Calculated properties

Q: What does DFT-PBEsol give for Mn3Co4Ga intermetallic (space group I4/mmm, tetragonal) (remark: doubtful: it relaxed to a cell whose proportions differ from the given one's by over 8%)?
A: The density of states within about 0.4 eV of the Fermi level is 0.690 states/eV per atom, the spin polarisation near the Fermi level is 74.64 % and the largest spin moment on one atom is 2.863 μB.

Task: estimate the DFT (LDA) result for yttrium-site calcium (Ca_Y) (15-fold site) in yttrium silicide Y5Si3 (space group P6_3/mcm, hexagonal) (5% Ca substitution).
Answer: density of states within about 0.4 eV of the Fermi level 0.674 states/eV per atom